Simulation summary

an adlayer of CHC on Si-terminated C54-TiSi2(111), 1.36 nm² cell | rev-vdW-DF2 (remark: the surface itself rearranges) | work function (8.8 per nm²): 4.04 eV | mean Bader charge per adsorbate (8.8 per nm²): -2.06 e | work function (11.7 per nm²): 3.65 eV | mean Bader charge per adsorbate (11.7 per nm²): -1.63 e
adlayer of CuCp on Al-terminated θ-CuAl2(001), periodic surface cell of 1.46 square nanometres | rev-vdW-DF2 | work function (2.7 per nm²): 4.02 eV | mean Bader charge per adsorbate (2.7 per nm²): -1.04 e | work function (3.4 per nm²): 4.11 eV | mean Bader charge per adsorbate (3.4 per nm²): -0.94 e | work function (4.1 per nm²): 4.10 eV | mean Bader charge per adsorbate (4.1 per nm²): -0.96 e
Mo2N in I41/amd, free-standing 0.75 nm thick (101) film, 12 atomic layers, both faces Mo-terminated and cut 0.94 Å above the next Mo/N layer | DFT (r2SCAN) (remark: this method missed its lab check on elements' work functions) | work function: 4.09 eV
CH₃C(ads) on CoAl(110), mixed Al–Co termination, periodic surface cell of 0.91 square nanometres | rev-vdW-DF2 (remark: the program warned about an electronic state) | work function (8.8 per nm²): 3.29 eV | mean Bader charge per adsorbate (8.8 per nm²): -0.89 e